First-principles data

cubic Ba3SrO4 in Pm-3m, #221 was studied in DFT-r2SCAN, where its formation energy equals -2.78 eV atom⁻¹.
cubic Gd3ZrO in Pm-3m, #221 was studied in DFT-r2SCAN, where its formation energy equals -1.12 eV atom⁻¹.
Within DFT-r2SCAN, hexagonal silicon dioxide in P6_1, #169 is found to have a formation energy of -3.01 eV atom⁻¹. Experimentally, SiO2 (α-tridymite) has a formation enthalpy of -909.06 kJ/mol (298 K).
triclinic PbHg3CdZn4Sn3O16 in P1, #1 was studied in DFT-r2SCAN, where its formation energy equals -1.30 eV atom⁻¹.
Within DFT-r2SCAN, cubic Hf2OsZn in Fm-3m, #225 is found to have a formation energy of -0.44 eV atom⁻¹.
hexagonal YGa3 in P6_3/mmc, #194 was studied in DFT-r2SCAN, where its formation energy equals -0.58 eV atom⁻¹.
monoclinic YHfZr7Al3 in P2_1/m, #11 was studied in DFT-r2SCAN, where its formation energy equals -0.24 eV atom⁻¹.
orthorhombic Ti3WB4 in Pmmm, #47 was studied in DFT-r2SCAN, where its formation energy equals -0.84 eV atom⁻¹.
tetragonal Na3LiZn2Si2S8 in P-4, #81 was studied in DFT-r2SCAN, where its formation energy equals -1.11 eV atom⁻¹.
Within DFT-r2SCAN, orthorhombic Tl2ZnSnO6 in Ibca, #73 is found to have a formation energy of -1.23 eV atom⁻¹.
Within DFT-r2SCAN, tetragonal Ca2Mn2ZnAs2O2 in I4/mmm, #139 is found to have a formation energy of -1.57 eV atom⁻¹.
3C-gallium(III) phosphide was studied in DFT-r2SCAN, where its formation energy equals -0.53 eV atom⁻¹. When it is measured, the formation enthalpy is -103.8 kJ/mol, or -0.5379 eV/atom (from red phosphorus).
Within DFT-r2SCAN, IrAl3 in P63/mmc is found to have a formation energy of -0.74 eV atom⁻¹.
Within DFT-r2SCAN, trigonal PbGe2O6 in P-31m, #162 is found to have a formation energy of -1.54 eV atom⁻¹.
cubic Er2RuIr in Fm-3m, #225 was studied in DFT-r2SCAN, where its formation energy equals -0.77 eV atom⁻¹.
tetragonal Fe2CoB2 in P4/mbm, #127 was studied in DFT-r2SCAN, where its formation energy equals -0.23 eV atom⁻¹.
tetragonal W9Re in P4/mmm, #123 was studied in DFT-r2SCAN, where its formation energy equals 0.02 eV atom⁻¹.
orthorhombic Hg4InGa7O16 in Pmc2_1, #26 was studied in r²SCAN+rVV10, where its formation energy equals -1.60 eV atom⁻¹.
Within DFT-r2SCAN, orthorhombic hafnium monosilicide in Cmcm, #63 is found to have a formation energy of -0.85 eV atom⁻¹. Experimentally, HfSi (Pnma) has a formation enthalpy of -34 kcal/mol (298 K, listed as formation energy).
Ni4GeSi3 in P21/m was studied in DFT-r2SCAN, where its formation energy equals -0.41 eV atom⁻¹.
Within DFT-r2SCAN, monoclinic In4GaN5 in P2_1, #4 is found to have a formation energy of -0.20 eV atom⁻¹.
monoclinic Tl3Ga5O12 in Pc, #7 was studied in r²SCAN+rVV10, where its formation energy equals -1.61 eV atom⁻¹.
monoclinic Sr4PbTi3O12 in Cm, #8 was studied in DFT-r2SCAN, where its formation energy equals -3.05 eV atom⁻¹.
orthorhombic RbC9 in Cmme, #67 was studied in DFT-r2SCAN, where its formation energy equals -0.05 eV atom⁻¹.